formula  space group  method  result
VPd₃  Fmmm  HSE03  computed band gap 0.0 eV
Nb₂CrCu  Fm-3m  PBEsol  bulk modulus 203 GPa